Calculated properties

* K2CdSnS4 (C2, No. 5): DFT-PBEsol maximum longitudinal piezoelectric constant e33 0.54 C/m², piezoelectric d coefficient for hydrostatic loading 12.3 pC/N, highest piezoelectric coupling k² for thickness-longitudinal vibration 10.0 %, k²_max (thickness-shear mode) 14.6 %, largest transverse piezoelectric stress coefficient e31,f of a film clamped in plane 0.70 C/m², (e31,f²/ε)_max 4.8 GPa
* PbTiO3 (lead titanate) (P4mm, No. 99): DFT (LDA) maximum longitudinal piezoelectric constant e33 7.06 C/m², highest longitudinal piezoelectric charge constant 84.9 pC/N, maximum longitudinal piezoelectric voltage coefficient 127.9 mV m/N, maximum shear piezoelectric coefficient 104.7 pC/N, piezoelectric d coefficient for hydrostatic loading 56.2 pC/N, highest piezoelectric coupling k² for thickness-longitudinal vibration 51.0 %
* SrZn2O3 (Cmc21, No. 36): DFT-PBEsol maximum longitudinal piezoelectric constant e33 1.31 C/m², highest longitudinal piezoelectric charge constant 19.1 pC/N, maximum longitudinal piezoelectric voltage coefficient 129.3 mV m/N, maximum shear piezoelectric coefficient 27.3 pC/N, piezoelectric d coefficient for hydrostatic loading 0.1 pC/N, highest piezoelectric coupling k² for thickness-longitudinal vibration 9.2 %
* CaNH (calcium imide) (R3m, No. 160): DFT-PBEsol maximum longitudinal piezoelectric constant e33 1.28 C/m², highest longitudinal piezoelectric charge constant 20.0 pC/N, maximum longitudinal piezoelectric voltage coefficient 72.8 mV m/N, maximum shear piezoelectric coefficient 40.0 pC/N, piezoelectric d coefficient for hydrostatic loading 8.7 pC/N, highest piezoelectric coupling k² for thickness-longitudinal vibration 4.7 %